Computed values

Q: What does r²SCAN on HSE06 geometries give for a nitrogen atom occupying a silicon lattice site in zinc-blende Si0.5Ge0.5 (ordered alloy, q = 0, S = 1/2, near-T_d)?
A: The net spin on all the Ge atoms is 0.57 electrons, the net spin on all the N atoms is 0.09 electrons and the net spin on all the Si atoms is 0.34 electrons.

Q: What does HSE06 give for N on O's site next to a vacancy of O in rutile GeO2 [P42/mnm] (charge +2, spin 1/2, about C2v symmetry)?
A: The net spin on all the Ge atoms is -0.03 electrons, the net spin on all the N atoms is 0.89 electrons and the net spin on all the O atoms is 0.13 electrons.

Task: estimate the HSE06 result for Ge on Si's site next to interstitial Si in diamond cubic Si [Fd-3m] (charge -1, spin 1/2, about Cs symmetry) (remark: probably depends on the cell's size; sensitive to the k-mesh).
Answer: net spin on all the Ge atoms 0.13 electrons and net spin on all the Si atoms 0.87 electrons

Task: estimate the r²SCAN on HSE06 geometries result for a germanium atom occupying a silicon lattice site next to a nitrogen vacancy defect in beta-Si3N4 (net charge -2, electron spin 1/2, host N site with 3 bonds to Si averaging 1.74 Å, symmetry close to Cs).
Answer: net spin on all the Ge atoms 0.33 electrons, net spin on all the N atoms 0.36 electrons and net spin on all the Si atoms 0.31 electrons